r2SCAN run on Ga2AlPBi2 [I-4m2] finished: formation energy = -0.08 eV per atom
mBEEF run on SrBi2S6 [P-31m] finished: volume = 28.6 Å³ per atom
PBEsol run on Ga4AlBSb6 [P3m1] finished: shear modulus (Hill average) = 32.56 GPa, Young's modulus (Hill average) = 81.97 GPa, elastic constant C11 = 102.0 GPa, elastic constant C12 = 35.55 GPa, elastic constant C13 = 29.03 GPa, elastic constant C33 = 119.5 GPa
PBEsol run on MgTiCu4 [F-43m] finished: Drude plasma energy (mean over directions) = 2.572 eV, resistivity times mean free path, ρλ (mean over directions) = 21.66 10⁻¹⁶ Ω m², Poisson's ratio (Hill average) = 0.293, longitudinal speed of sound in a polycrystal = 5.663 km/s, transverse speed of sound in a polycrystal = 3.066 km/s, elastic Debye temperature = 429.3 K
PBEsol run on ScPdCuNi3 [R3m] finished: formation energy = -0.38 eV per atom
HSE06 run on In2AlGaS4 [C2] (remark: doubtful: it includes the strain energy of another functional's geometry) finished: energy of mixing from InAlS2 and InGaS2 in the P-1 structure = 1.127 meV/atom
LDA run on K2NaZnF6 [I4/m] (remark: doubtful: the average over energy may be far from the value at the Fermi level itself, and can even change the other way) finished: density of states within about 0.2 eV of the Fermi level = 0.858 states/eV per atom
PBEsol+DMFT run on Ag2CdVTe4 [I-42m], [001] axis strained uniaxially by -1% finished: calculated band gap = 0.00 eV
PBEsol run on NaAg3TiS4 [P-43m] finished: hole mass (harmonic mean over directions) = 0.661 m_e, shear modulus (Hill average) = 13.29 GPa, Young's modulus (Hill average) = 35.98 GPa, elastic constant C11 = 70.11 GPa, elastic constant C12 = 26.25 GPa
MS-B86bl run on ZrRu2Si [Fm-3m] finished: volume = 14.7 Å³ per atom
SevenNet-l3i5 (machine-learned potential) run on RuPdP [F-43m] finished: volume = 14.8 Å³ per atom
PBEsol run on Hf2InN [P6_3/mmc] finished: resistivity at 300 K = 23.1 μΩ cm
r2SCAN run on hexagonal hafnium diboride finished: resistivity times mean free path, ρλ (along c) = 22.76 10⁻¹⁶ Ω m²
PBEsol run on TiAu4Al3 [P4/mmm] finished: volume = 16.1 Å³ per atom
PBEsol run on Pt3Pd [Cmmm] finished: electron-phonon coupling constant λ = 0.431, electrons' mean free path at 300 K = 6.041 nm
MACE-MPA-0 (machine-learned potential) run on K2AcLaO4 [P2/m] (remark: without LO-TO splitting) finished: highest zone-center phonon frequency = 420 cm⁻¹
HISS run on Co2Al3 [P-3m1] finished: calculated band gap = 0.00 eV
PBEsol run on Mn2FeSi [P4/mmm] finished: density of states within about 0.2 eV of the Fermi level = 0.929 states/eV per atom, mean Fermi velocity = 2.762 10⁵ m/s, spin polarisation near the Fermi level = -14.11 %, shear modulus (Hill average) = 125.2 GPa, Young's modulus (Hill average) = 323.1 GPa, elastic constant C11 = 430.5 GPa
HSE06 run on LuMoN3 [Ama2] finished: calculated band gap = 1.96 eV
r2SCAN run on Ta2P3 [P-6m2] finished: resistivity at 300 K = 105.4 μΩ cm
PBEsol run on Al3PAsSb [P3m1] finished: elastic constant C33 = 135.8 GPa, elastic constant C44 = 31.18 GPa, Poisson's ratio (Hill average) = 0.273, Vickers hardness (empirical estimate) = 5.500 GPa, longitudinal speed of sound in a polycrystal = 5.721 km/s, transverse speed of sound in a polycrystal = 3.198 km/s
r²SCAN+D3(BJ) run on 4Hb-tantalum disulfide, (0001) in-plane biaxial strain of -1% finished: calculated band gap = 0.00 eV
r2SCAN run on GaScO3 [R3c] (remark: without LO-TO splitting) finished: highest zone-center phonon frequency = 664 cm⁻¹
HSE06 run on CaAu2Si [R-3m] finished: formation energy = -0.39 eV per atom